Within r2SCAN, O at the Σ5 (001) twist boundary in face-centred cubic Ir (0.74 nm² per solute atom) (remark: this method missed its lab check) is found to have a segregation energy from a substitutional site in bulk Ir (negative if bound) (most stable site) of -1.39 eV.